Computed values

Ca3Tl3SeS2Cl3 in Cm / rev-vdW-DF2 (remark: doubtful: it includes the strain energy of another functional's geometry) / energy of formation: -1.69 eV/atom
ordered K1.5Na0.5N2F in Cm, monoclinic / PET-MAD-S 1.6 (machine-learned potential) / energy of formation: -1.26 eV/atom
TiNb3 in Fm-3m, cubic / RPA@r2SCAN / energy of formation: 0.04 eV/atom
MnSi2 (manganese disilicide) in P6222, hexagonal / r2SCAN meta-GGA / energy of formation: -0.14 eV/atom
Hg2Zn3S2Te3 in R3m / optB88-vdW / energy of formation: -0.43 eV/atom
Y2SbO2 in I4/mmm, tetragonal / HSE06 hybrid DFT / energy of formation: -2.88 eV/atom
ordered Mg0.75Zn0.25S0.5Te0.5 in Pmm2, orthorhombic / r2SCAN meta-GGA / energy of formation: -1.16 eV/atom
BaIn2 in Fd-3m, cubic / PBEsol+D3(BJ) / energy of formation: -0.55 eV/atom
SrZrP2O8 in P-3, trigonal / BLYP / energy of formation: -2.91 eV/atom
V2CdCl6 in C2/m, monoclinic / DFT-LDA (remark: not the ground state; doubtful: it includes the strain energy of another functional's geometry) / energy of formation: -1.18 eV/atom
SrLa2Se2F4 in I4/mmm, tetragonal / DFT (PBEsol) / energy of formation: -3.33 eV/atom
CaAlGa3 in I-4m2, tetragonal / WC / energy of formation: -0.39 eV/atom
BaHfN2 in I-42d / mBEEF / energy of formation: -1.53 eV/atom
InAl4N5 in R3m / DFT-LDA / energy of formation: -1.37 eV/atom
IrGa2 in Immm, orthorhombic / r2SCAN meta-GGA / energy of formation: -0.37 eV/atom
Sr2Cu3O5 in Cmmm, orthorhombic / BEEF-vdW / energy of formation: -1.55 eV/atom
Sr2CdCu in R3m, rhombohedral / DFT-LDA (remark: doubtful: it includes the strain energy of another functional's geometry) / energy of formation: -0.10 eV/atom
Ba3Zn2Sb4 in C2/m, monoclinic / r2SCAN meta-GGA / energy of formation: -0.93 eV/atom
La2CrCoO6 in R-3 / r2SCAN+rVV10 / energy of formation: -2.89 eV/atom
CdAl2Te4 in I422 / PET-OMAD-S (machine-learned potential) / energy of formation: -0.24 eV/atom
InGa5BAs7 in R3m, rhombohedral / PET-OMAD-S+D3(BJ) (machine-learned potential) / energy of formation: -0.10 eV/atom
ordered FeRh3Al1.5Ga0.5 in I4mm, tetragonal / DFT (PBEsol) / energy of formation: -0.67 eV/atom
In2Ga2N3As in Pmm2, orthorhombic / HSE06 hybrid DFT / energy of formation: -0.04 eV/atom
NiRhCo8 in P4/m, tetragonal / SevenNet-0 (machine-learned potential) / energy of formation: 0.01 eV/atom
CsK2AgO2 in I4/mmm, tetragonal / r2SCAN+D3(BJ) / energy of formation: -1.11 eV/atom
ScTiW4 in F-43m, cubic / DFT (PBEsol) / energy of formation: 0.05 eV/atom
Sc2ZnAl in P4/mmm / PET-OMAD-S (machine-learned potential) / energy of formation: -0.44 eV/atom
Ti5Pt3 in P-4m2, tetragonal / HSE06 hybrid DFT (remark: doubtful: it includes the strain energy of another functional's geometry) / energy of formation: -0.91 eV/atom
VWCu2 in Cmmm, orthorhombic / optB86b-vdW / energy of formation: 0.25 eV/atom
HfAuAl in F-43m, cubic / DFT-LDA / energy of formation: -0.59 eV/atom
BaO2 (barium peroxide) in Fm-3m, cubic / HSE06 hybrid DFT (remark: doubtful: it includes the strain energy of another functional's geometry) / energy of formation: -0.46 eV/atom; vs experiment: BaO2 (I4/mmm): formation enthalpy -151.9 kcal/mol (single crystal, 298 K)
LaCuSn in P63mc, hexagonal / HSE06 hybrid DFT (remark: doubtful) / energy of formation: -0.73 eV/atom